Simulation summary

Task: estimate the r²SCAN result for CaPdIn4 (Pmma, no. 51).
Answer: L* value 87, CIELAB a* (+ red, − green) 2, b* value -1 and C*_ab 2

Q: What does r²SCAN give for Nb14WPd (Cmmm, no. 65)?
A: The L* value is 83, the CIELAB a* (+ red, − green) is 1, the b* value is 5 and the C*_ab is 5.

Task: estimate the r²SCAN result for Sr2Cu15Zn2 (R-3m, no. 166).
Answer: L* value 84, CIELAB a* (+ red, − green) 5, b* value 5 and C*_ab 6

Q: What does r2SCAN+rVV10 give for Sn3Bi (P4/mmm, no. 123)?
A: The L* value is 97, the CIELAB a* (+ red, − green) is 0.00, the b* value is 0.00 and the C*_ab is 0.00.

Task: estimate the r²SCAN result for Ta2Mo (Cmcm, no. 63).
Answer: L* value 79, CIELAB a* (+ red, − green) 1, b* value 3 and C*_ab 3

Task: estimate the r²SCAN result for Ca2Ag2Sn (P4/mbm, no. 127).
Answer: L* value 80, CIELAB a* (+ red, − green) 4, b* value 1 and C*_ab 4

Task: estimate the r²SCAN result for Tm5Pt3 (P6_3/mcm, no. 193).
Answer: L* value 80, CIELAB a* (+ red, − green) 1, b* value 3 and C*_ab 3

Task: estimate the r²SCAN result for SrMnCoP2 (I-4m2, no. 119).
Answer: L* value 69, CIELAB a* (+ red, − green) -2, b* value 6 and C*_ab 7

Q: What does r²SCAN give for BaSrMgAl (F-43m)?
A: The L* value is 84, the CIELAB a* (+ red, − green) is -5, the b* value is 2 and the C*_ab is 5.

Q: What does r2SCAN+rVV10 give for La6In2NF (Fm-3m, no. 225)?
A: The L* value is 81, the CIELAB a* (+ red, − green) is 3, the b* value is 2 and the C*_ab is 3.

Q: What does r²SCAN give for BaIr4Ge6 (I-42m, no. 121)?
A: The L* value is 74, the CIELAB a* (+ red, − green) is 0.00, the b* value is -1 and the C*_ab is 1.

Q: What does r²SCAN give for skutterudite CoP3?
A: The L* value is 74, the CIELAB a* (+ red, − green) is 0.00, the b* value is -3 and the C*_ab is 3.

Q: What does r²SCAN give for Ag2GeAsSe4 (P1, no. 1)?
A: The L* value is 72, the CIELAB a* (+ red, − green) is -2, the b* value is -1 and the C*_ab is 2.

Task: estimate the r²SCAN result for Sc2Cu2Zn15 (R-3m).
Answer: L* value 77, CIELAB a* (+ red, − green) 2, b* value -3 and C*_ab 4

Task: estimate the r²SCAN result for Ni5B16 (Pmma, no. 51).
Answer: L* value 73, CIELAB a* (+ red, − green) 0.00, b* value 3 and C*_ab 3

Q: What does r²SCAN give for SrPd2ZnAl (I-4m2, no. 119)?
A: The L* value is 87, the CIELAB a* (+ red, − green) is 1, the b* value is 15 and the C*_ab is 15.